{"formula": "reaction Mo(CH2CHCH2)Cp(CO)2* → Mo(CH2CHCH)Cp(CO)2* + H* on Mo(110) precovered with 2.9 CH2CHCH2 per nm²", "case": "periodic surface cell of 1.75 square nanometres", "xc": "optB88-vdW//rev-vdW-DF2", "remark": "the same calculation in rev-vdW-DF2 missed its lab check on clean surfaces' barriers; the layer rearranges into a higher form than its reference, and a lower one may exist; an adsorbed state may be short-lived; the search may have missed a lower arrangement of the layer; only an estimate, as no saddle converged", "activation energy from the adsorbed reactant [eV]": 0.38}
{"formula": "conversion of star-type C4* to CCC* by loss of C* on the aluminum-terminated (110) face of Al₃Ta", "case": "star-C4: three bare carbon atoms around a fourth", "xc": "r²SCAN+rVV10//rev-vdW-DF2", "remark": "the same calculation in rev-vdW-DF2 missed its lab check", "activation energy from the adsorbed reactant [eV]": 1.17}
{"formula": "H-transfer step from adsorbed RuO₃(OH) to the Ru(0001) surface, RuO₃(OH)* → RuO₄* + H*", "xc": "rev-vdW-DF2", "remark": "this method missed its lab check", "activation energy from the adsorbed reactant [eV]": 0.92}
{"formula": "CNH* → NH* + C* on the Si-terminated C49-TiSi₂(021) surface (a < c < b)", "xc": "optB88-vdW//rev-vdW-DF2", "remark": "the same calculation in rev-vdW-DF2 missed its lab check", "activation energy from the adsorbed reactant [eV]": 0.67}
{"formula": "H loss from cyclo[C(CHCH)CCHCHCH]* to the surface, giving cyclo[C(CCH)CCHCHCH]* + H*, on Rh(211)", "xc": "optB88-vdW//rev-vdW-DF2", "remark": "the same calculation in rev-vdW-DF2 missed its lab check", "activation energy from the adsorbed reactant [eV]": 0.56}
{"formula": "surface reaction Ti(C₂H₄)(CH₃)Cl₂_ads → Ti(CH₃)Cl₂_ads + C₂H₄_ads on Al₃Ti(110), Al termination", "xc": "rev-vdW-DF2", "remark": "this method missed its lab check", "activation energy from the adsorbed reactant [eV]": 0.56}
{"formula": "the reaction MoO2Cl2* → MoO2Cl* + Cl* on Si-terminated tetragonal MoSi2(112) precovered with 12.1 O per nm²", "case": "1.24 nm² cell", "xc": "r²SCAN+rVV10//rev-vdW-DF2", "remark": "the same calculation in rev-vdW-DF2 missed its lab check on clean surfaces' barriers; the surface itself rearranges; an adsorbed state may be short-lived; it may split as it lands; the layer has a lower arrangement that the search missed; the saddle has no imaginary mode on a rigid slab; the layer rearranges into a higher form than its reference, and a lower one may exist; may include a further rebuilding of the surface; DFT didn't follow the whole path", "activation energy from the adsorbed reactant [eV]": 1.91}
{"formula": "H-transfer step from adsorbed BHCl₂ to the Ir(111) surface, BHCl₂* → BCl₂* + H*", "xc": "rev-vdW-DF2", "remark": "this method missed its lab check; the saddle is mainly another motion than the bond's breaking", "activation energy from the adsorbed reactant [eV]": 0.20, "apparent activation energy relative to the gas-phase reactant [eV]": -1.11}
{"formula": "MoO(NH₃)Cl₂* → MoOCl₂* + NH₃* on the Mo/N-terminated β-Mo₂N(001) surface", "xc": "rev-vdW-DF2", "remark": "this method missed its lab check", "activation energy from the adsorbed reactant [eV]": 0.57}
{"formula": "elementary step RuF₅* → RuF₄* + F* on the Ru/Si-terminated (110) surface of RuSi in the CsCl structure type", "xc": "r²SCAN+rVV10//rev-vdW-DF2", "remark": "the same calculation in rev-vdW-DF2 missed its lab check", "activation energy from the adsorbed reactant [eV]": 0.78, "apparent activation energy relative to the gas-phase reactant [eV]": -3.76}
{"formula": "Co–H bond cleavage in adsorbed CoH, leaving Co* and H*, on CoSi₂(111) with Si termination", "xc": "optB88-vdW//rev-vdW-DF2", "remark": "the same calculation in rev-vdW-DF2 missed its lab check", "activation energy from the adsorbed reactant [eV]": 0.18}
{"formula": "the reaction SiI3N(CH3)2* → N(CH3)2* + SiI3* on Si-terminated tetragonal WSi2(112)", "xc": "r²SCAN+rVV10//rev-vdW-DF2", "remark": "the same calculation in rev-vdW-DF2 missed its lab check; only an estimate, as no saddle converged; further bonds break past the saddle", "activation energy from the adsorbed reactant [eV]": 0.36, "apparent activation energy relative to the gas-phase reactant [eV]": -0.89}
{"formula": "surface reaction Al(acac)I(ads) → AlI(ads) + acac(ads) on the Al/Ir termination of IrAl(110)", "case": "acac: acetylacetonate", "xc": "r²SCAN+rVV10//rev-vdW-DF2", "remark": "the same calculation in rev-vdW-DF2 missed its lab check; DFT didn't follow the whole path", "activation energy from the adsorbed reactant [eV]": 1.57}
{"formula": "reaction iPr-amd* → CH3CH(CH2)NC(CH3)NCH(CH3)CH3* + H* on Al-terminated θ-CuAl2(001)", "case": "iPr-amd: N,N'-diisopropylacetamidinate", "xc": "RPBE//rev-vdW-DF2", "activation energy from the adsorbed reactant [eV]": 1.53}
{"formula": "CNH₂(ads) → CNH(ads) + H(ads) on CoSi(100) with mixed Co/Si termination", "xc": "optB88-vdW//rev-vdW-DF2", "remark": "the same calculation in rev-vdW-DF2 missed its lab check", "activation energy from the adsorbed reactant [eV]": 0.82}
{"formula": "reaction Ir(EtCp)(cod)* → Ir(EtCp)* + cod* on Si-terminated IrSi(011) (axes b < a < c)", "case": "cod: 1,5-cyclooctadiene", "xc": "rev-vdW-DF2", "remark": "this method missed its lab check; the path may rise further; the barrier may be far too high, as the path may not begin at the reactant's lowest pose; only an estimate, as no saddle converged", "activation energy from the adsorbed reactant [eV]": 0.75, "apparent activation energy relative to the gas-phase reactant [eV]": -0.63}
{"formula": "CHCHCHCHCH* dissociation to CHCHCHCCH* and H* on NiSi(010) with mixed Ni/Si termination (indexed with b < a < c)", "xc": "r²SCAN+rVV10//rev-vdW-DF2", "remark": "the same calculation in rev-vdW-DF2 missed its lab check; the surface itself rearranges", "activation energy from the adsorbed reactant [eV]": 1.26}